First-principles data

F_i at the Ga core of the Lomer edge dislocation in GaAs [F-43m, no. 216] (Burgers vector 1/2⟨110⟩, line along ⟨110⟩, glide plane (001), core structure: 5/7 ring, one defect per 16.0 Å of line) was studied in HSE06 on r2SCAN geometries (remark: the same calculation in r2SCAN missed its lab check in Si; includes the potential of a charged line, which depends on the cell; the crystal between the cell's cores is strongly sheared), where its defect–dislocation binding energy at E_F = E_V + 0.28 eV, positive for attraction equals 2.68 eV and its defect–dislocation binding energy at E_F = E_V + 0.69 eV, positive for attraction equals 1.86 eV.
tetragonal-phase WSi2(110) / TiN(111) (N-terminated) coincidence interface containing interstitial B (optimal segregation site, A = 0.71 nm² per solute, coincidence lattice of 4:9 surface meshes, azimuthal rotation 0.2°, TiN strained by 1.2% and 0.4%) was studied in DFT (r2SCAN) (remark: an idealized interface, with no sites tried inside the TiN), where its distance between the boron solute and its closest nitrogen neighbor equals 1.52 Å, its distance between the boron solute and its closest silicon neighbor equals 2.03 Å, its atoms-in-molecules (AIM) charge of the B solute atom equals -0.54 e and its B solute Voronoi volume equals 9.8 Å^3.
Solute Os atoms in NbN [P-6m2, no. 187] (chemical-potential range limited by precipitation of the pure elements or by vacancies forming spontaneously, without other compounds as competing phases) was studied in RPBE on r2SCAN geometries (remark: the same calculation in r2SCAN missed its lab check; may not be converged with the cell's size; this route is in doubt), where its Q (V_N mechanism, equilibrium, Nb-rich, from the most stable site) equals 6.65 eV and its activation energy for N-vacancy-mediated diffusion at equilibrium under N-rich conditions, referenced to the most stable site equals 12.37 eV.
Within r2SCAN+rVV10, atomic N adsorbed on AlN(10-10), with one OH on each top Al and one H on each top N (coverage 1.08 per nm²) (remark: not checked against measurements; the surface is metastable, as it has a lower form; a bond of the surface opens) is found to have an adsorption energy E_ads (negative = exothermic) of -1.73 eV and an adsorption energy using one-half the total energy of free N2 as the zero of 3.06 eV.
a missing In atom near the Al2O3/InP(001) interface, In-terminated on the InP side (distance into InP from interface 1 of 3.5 Å, interface 1 being the upper (001) face of InP with cation termination, against Al2O3, neighbours 4 P) was studied in hybrid DFT (HSE06) (remark: one site in one model; the defect moves or rebonds away from this site; this method missed its lab check), where its isotropic part of the P-31 hyperfine tensor on the atom with the most spin, charge state 0 equals 268.3 MHz.
a near-interface Si-O bond in HfO2/SiO2 on Si(110) (1.0 Å into the amorphous SiO2 from interface 1, the upper (110) face of Si against SiO2, total charge 0, reaction: among the atoms of Si-O + HF, a step that breaks O-H and F-H and forms O-H, Si-F, O-Hf and Si-F) was studied in hybrid DFT (HSE06) (remark: one path at one site in one model; an end point may not be fully relaxed; not checked against measurements), where its energy change from the isolated neutral site and gaseous HF to the initial state equals 0.09 eV and its relative energy of the final state (zero: separated neutral site and HF gas molecule) equals 0.57 eV.
An O atom (bonded to 2 Si at 1.59 to 1.60 Å with an angle of 133°; 3.0 Å from the defect's centre; 1.8 Å into the amorphous SiO2 from the interface at the C face (000-1) of 4H-SiC) at a C dangling bond (backed by three Si) with added F (charge 0; 0.2 Å into the 4H-SiC from the interface at the C face (000-1) of 4H-SiC) in a stack of SiO2 on the polar faces of 4H-SiC was studied in PBEsol ΔSCF on HSE06 geometries (remark: atoms' shifts narrowly missed their lab check; one small model of the interface), where its E_B(O 1s, with defect) − E_B(O 1s, same atom without defect) equals -0.20 eV, its O 1s binding-energy shift excluding final-state screening, vs. the same atom with no defect equals -0.25 eV and its O 1s ΔBE, final-state part (with defect minus without, same atom) equals 0.05 eV.
Within r2SCAN with HSE06 band edges, the silver interstitial in cubic La2O3 (atoms exchanged with reservoirs of the pure elements) (remark: a lower state may be missing; not checked against measurements) is found to have a defect formation energy at mid-gap of 2.32 eV and an energetically most favorable charge state, Fermi level halfway between VBM and CBM of 1 e.
Within r2SCAN with HSE06 band edges, a selenium dopant on an oxygen site in ZrPbO3 [Pbam, no. 55] (on the Wyckoff 4f site (2 Zr neighbours, mean 2.05 Å), under the most favourable growth conditions, Δμ_Se = -0.32 eV and Δμ_O = -1.47 eV) (remark: not converged with the cell's size; a lower state may be missing; not checked against measurements) is found to have a formation energy at the VBM for charge state -1 of 7.00 eV.
the reaction H2O* + O* → 2 OH* on Si/Ti-terminated C54-TiSi2(131) (axes a < b < c) was studied in rev-vdW-DF2 (remark: not checked against measurements), where its ΔE_r (each adsorbed species calculated separately) equals -0.01 eV.
N_O near the a-Al2O3/a-InGa3Zn2O8 interface (distance from interface 1 into the amorphous InGa3Zn2O8: 6.3 Å) was studied in HISS (remark: one site in one model; one charge is only metastable; includes a wider rearrangement of the stack; an unsure charge correction; its depth differs with its charge; the same calculation in HSE06 missed its lab check), where its +3/+2 CTL referenced to the VBM of amorphous InGa3Zn2O8 equals 4.94 eV.
Within LDA on r2SCAN+rVV10 geometries, a shorted capacitor of polar (Pca21) ZrO2 (001) between Ti-ended TiN(111) electrodes (8 cation planes thick, rock-salt TiN strained to fit the film, abrupt single-domain model, polarization counted from cubic fluorite, with 1/2 H added for each outermost cation at its top interface, polarized toward the top interface) (remark: not checked against measurements; a band edge is near the Fermi level in r2SCAN+rVV10, so carriers may spill into the film in the reference capacitor; electrons in the film probably pin an interface's barrier in the reference capacitor) is found to have an electron barrier shift ΔΦ_e at the upper interface (nonstoichiometric minus stoichiometric) of 0.24 eV.